Task: estimate the r²SCAN+U+rVV10 result for Cl6 K1 Mg1 Ti1 (C2/c) (300 K).
Answer: lattice thermal conductivity within one 100 nm grain (a) 1.2 W/(m K), lattice thermal conductivity within one 100 nm grain (b) 1.1 W/(m K) and lattice thermal conductivity within one 100 nm grain (c) 0.51 W/(m K)

Task: estimate the r²SCAN result for Al1 La1 Se2 (Pm).
Answer: mean on site force constant (La) 119 N/m, mean on site force constant (Al) 101 N/m and mean on site force constant (Se) 95 N/m